Simulation summary

(11-20) CuPt-ordered Ga₀.₅Al₀.₅As surface, film thickness 4.1 Å by r2SCAN → IP 5.72 eV
LiSbSe2, S substituting for Se (6-fold site) in a sheet, 1 in 16 by PBE → IP 4.49 eV
(11-20) LiCaGaAs₂ surface (P3m1), film thickness 8.3 Å by revPBE+D3(BJ) → IP 4.02 eV
(010) ordered AlP₀.₂₅As₀.₅Sb₀.₂₅ surface (Cm), film thickness 10.2 Å by optB88-vdW → IP 5.27 eV
(010) ordered In₀.₂Al₀.₈P₀.₆As₀.₄ surface (Cm), film thickness 4.0 Å by PBE → IP 5.72 eV
(11-20) BiSb surface (R3m), film thickness 11.0 Å by TPSS → IP 4.29 eV
WMo₂S₆, neutral molybdenum on the tungsten site in a sheet, 36-site supercell by rev-vdW-DF2 → IP 6.06 eV
(100) Cd₂MgSe₃ surface (I-4m2), film thickness 4.3 Å by HSE06@PBE → IP 6.47 eV
NaBiO2 (C2/c), (001) surface, 4.8 Å film by HSE06@PBE → IP 5.82 eV
(11-20) ordered InP₀.₅As₀.₅ surface (R3m), film thickness 4.3 Å by PBE → IP 5.24 eV
Tl₄H₃F, ultrathin sheet by MS2 (remark: doubtful) → IP 4.66 eV
(11-20) ordered Si₀.₅Ge₀.₂₅Sn₀.₂₅ surface (P3m1), slab thickness 8.2 Å, H-passivated by rVV10 → IP 4.85 eV